DFT results

## V2Ag6C [R-3m]
r2SCAN meta-GGA results
calculated band gap: 0.00 eV

## Ba2HoBiO6 [R-3]
r2SCAN meta-GGA results
V/N: 15.8 Å3/atom

## Pt3Sn2 [Cmcm]
r2SCAN meta-GGA results
magnetic moment: 0.00 μB per atom

## Ti$_{2}$Fe$_{3}$Sn [P$\bar{3}$m1]
r2SCAN meta-GGA results
E$_{form}$: -0.16 eV/atom